Calculations on In4Cd3ZnLa4Mg4 (P-43m) with r2SCAN+D3(BJ)+SOC yield a ΔE_mix vs. F-43m MgLaZnIn and F-43m MgLaCdIn of -0.010 meV per atom.